Simulation summary

With PET-MAD-S 1.6 (machine-learned potential), we obtain for the radium platinum chloride RaPtCl6 [R-3m, #166] a cell volume per atom of 27.3 Å^3/atom.
With PBEsol, we obtain for Fe3PtNi2 [Pmma] a cell volume per atom of 11.7 Å^3/atom.
With SevenNet-0 (machine-learned potential), we obtain for Cs2NbO3F [I4mm, #107] (remark: without LO-TO splitting) a highest optical phonon frequency at Γ of 780 1/cm.
Calculations on CaSbTe3 [R-3, #148] with TASK yield a calculated electronic band gap of 1.44 eV.
Calculations on In3AlGa2P3Sb3 [P31m, #157] (P31m order with 33% unlike pairs) with HSE06 yield a cell volume per atom of 27.3 Å^3/atom.
Calculations on Mn2IrCo2PtAl2 [Imma, #74] with SevenNet-l3i5 (machine-learned potential) yield a cell volume per atom of 13.3 Å^3/atom.
Calculations on C4H12Br6O4Ta2 [P-1] (at 0.5 GPa) with rVV10 (remark: doubtful: two programs disagree under rVV10) yield an average electron effective mass of 7.71 m_e.
Calculations on Al2PAs [Pmn21, #31] (+1.2% uniaxial strain along [010]) with DD-r2SCANH yield a calculated direct gap E_g,dir of 2.578 eV.